Interstitial Cu in Mg3In28CrN32 [P3m1] was studied in r2SCAN, where its volume that one added Cu atom takes up equals 7.0 Å³ and its change of the cell's net moment with one Cu atom added equals 0.89 μB. Within r²SCAN+rVV10, a Cu_i center in Sn2HfMg2Se8 [No. 12] is found to have a volume that one added Cu atom takes up of 19.7 Å³ and a change of the cell's net moment with one Cu atom added of 0.00 μB.